Simulation summary

Compound & Space group & Case & Theory & Relaxed interlayer spacing (layers 1 and 2 from the top) [Å] & Relaxed interlayer spacing (layers 2 and 3 from the top) [Å] & Relaxed interlayer spacing (layers 3 and 4 from the top) [Å] \\
\hline
ScAl & Pm-3m & free-standing 1.18 nm thick (100) film, 7 atomic layers, both faces Al-terminated & r2SCAN meta-GGA & 1.519 & 1.706 & 1.728 \\